Calculated properties

crystal	symmetry	method	formation enthalpy [eV atom⁻¹]
tetragonal AgCuAl<sub>2</sub>Te<sub>4</sub>	I-42m, No. 121	HSE	-0.5